## orthorhombic titanium disilicide (space group Cmcm), Br bound to the Ti vacancy, Br next to 8 Si, including the vacancy's formation, Br taken from HBr with release of H2, removed Ti referred to the pure element
PBEsol on rescaled r²SCAN geometries results
remark: not checked against measurements
E_sol (no ZPE): 7.10 eV
E_sol incl. r2SCAN ZPE: 7.10 eV

## tetragonal Ta4N5 (space group I4/m), W-for-Ta substitution (W_Ta), rich limits set by the pure elements or spontaneous vacancies, ignoring other compounds
optB86b-vdW on r²SCAN geometries results
remark: not checked against measurements
dissolution energy of W from bulk W (Ta-rich): 2.11 eV
dissolution energy of W from bulk W (N-rich): -0.45 eV

## additional gold atom in the amorphous Si2N2O matrix, charge 0, mean over cells' lowest sites
PBEsol on r²SCAN geometries results
remark: not checked against measurements; a learned potential made the glass; charge or spin leaves the guest in some cells
formation energy in the Au-rich limit (bulk Au reference): 2.52 eV
formation energy with μ_Au set to the energy of an isolated Au atom: -1.21 eV

## IrSi (space group Pnma), Li on Si's site
r2SCAN meta-GGA results
remark: not checked against measurements
Li impurity formation energy, referenced to bulk Li and bulk Si: 1.91 eV